Simulation summary

We ran r2SCAN+rVV10 on Sb4Se3 in R-3m (remark: without LO-TO splitting) and found that its top zone-centre optical mode is 197 cm^-1.